formula; space group; theory; net spin moment [μ_B/atom]
VHfS₄; Pc; AM05+U; 0.17